We ran r²SCAN on FePtF6 (space group R-3) and found that its volume is 12.7 Å³ per atom.
When Re3HfS4Te4 (space group R3m) is calculated with MACE-MPA-0 (machine-learned potential), the volume is 23.1 Å³ per atom.
We ran PBEsol on InB3AsSb3 (space group Pmm2) and found that its volume is 21.3 Å³ per atom.
When Ti₂NbAl (space group P4/mmm, #123) is calculated with mBEEF, the volume is 16.6 Å³ per atom.
When aluminum niobate (AlNbO₄) (space group P2₁2₁2, #18) (-0.5% equibiaxial strain in (100)) is calculated with SevenNet-l3i5 (machine-learned potential), the volume is 10.5 Å³ per atom.
When Li₂TiBr₆ (space group P3̄1m, #162) is calculated with HSE06+D3, the volume is 26.1 Å³ per atom.
We ran PBEsol on MgZn₃S₃Te (space group R3m, #160) and found that its volume is 22.1 Å³ per atom.
We ran PET-OMat-S (machine-learned potential) on Y2SnTe4 (space group Cm) (at 0.5 GPa) and found that its volume is 34.9 Å³ per atom.